Simulation summary

When holes in LiAlMo2O8 [P-1] is calculated with HSE06 with spin–orbit coupling (remark: The holes are so heavy that they may hop rather than move in bands, which the calculation assumes), the highest power factor over relaxation time (300 K) is 9.1 ×10¹⁰ W/(m K² s), the highest power factor over relaxation time (600 K) is 11 ×10¹⁰ W/(m K² s) and the highest power factor over relaxation time (900 K) is 12 ×10¹⁰ W/(m K² s).

We ran r2SCAN with spin–orbit coupling on hole transport in tetragonal BaZnPF [No. 129] (remark: The undoped crystal's own electrons and holes change the coefficient by 10 μV/K or more up to 10¹⁸ per cm³ at 600 K and up to 10¹⁹ at 900 K, and the second set's often at heavier doping and lower temperature too. Those values hang on the gap, and on giving electrons and holes the same relaxation time. r2SCAN usually makes a gap too narrow. HSE06 gives these bands a gap of 1.19 eV) and found that its highest power factor over relaxation time (300 K) is 18 ×10¹⁰ W/(m K² s), its highest power factor over relaxation time (600 K) is 37 ×10¹⁰ W/(m K² s) and its highest power factor over relaxation time (900 K) is 51 ×10¹⁰ W/(m K² s).

We ran HSE06 with spin–orbit coupling on hole transport in orthorhombic ordered Sc₀.₅Al₀.₅N [No. 26] and found that its highest power factor over relaxation time (300 K) is 17 ×10¹⁰ W/(m K² s), its highest power factor over relaxation time (600 K) is 36 ×10¹⁰ W/(m K² s) and its highest power factor over relaxation time (900 K) is 47 ×10¹⁰ W/(m K² s).

When mobile electrons in rhombohedral CaBi₂HfO₆ [No. 146] is calculated with r2SCAN with spin–orbit coupling, the highest power factor over relaxation time (300 K) is 10 ×10¹⁰ W/(m K² s), the highest power factor over relaxation time (600 K) is 19 ×10¹⁰ W/(m K² s) and the highest power factor over relaxation time (900 K) is 24 ×10¹⁰ W/(m K² s).

We ran HSE06 with spin–orbit coupling on mobile electrons in monoclinic C₄H₁₀CuIN₂ [No. 12] and found that its highest power factor over relaxation time (300 K) is 3.8 ×10¹⁰ W/(m K² s), its highest power factor over relaxation time (600 K) is 10 ×10¹⁰ W/(m K² s) and its highest power factor over relaxation time (900 K) is 19 ×10¹⁰ W/(m K² s).

We ran HSE06 with spin–orbit coupling on holes in PbHfS3 [Pnma] and found that its highest power factor over relaxation time (300 K) is 6.0 ×10¹⁰ W/(m K² s), its highest power factor over relaxation time (600 K) is 15 ×10¹⁰ W/(m K² s) and its highest power factor over relaxation time (900 K) is 22 ×10¹⁰ W/(m K² s).

When mobile electrons in tetragonal Sr₄BiSbO [No. 107] is calculated with r2SCAN with spin–orbit coupling, the highest power factor over relaxation time (300 K) is 3.3 ×10¹⁰ W/(m K² s), the highest power factor over relaxation time (600 K) is 12 ×10¹⁰ W/(m K² s) and the highest power factor over relaxation time (900 K) is 24 ×10¹⁰ W/(m K² s).

We ran r2SCAN with spin–orbit coupling on hole transport in orthorhombic Ba₄InTaO₈ [No. 65] and found that its highest power factor over relaxation time (300 K) is 17 ×10¹⁰ W/(m K² s), its highest power factor over relaxation time (600 K) is 28 ×10¹⁰ W/(m K² s) and its highest power factor over relaxation time (900 K) is 32 ×10¹⁰ W/(m K² s).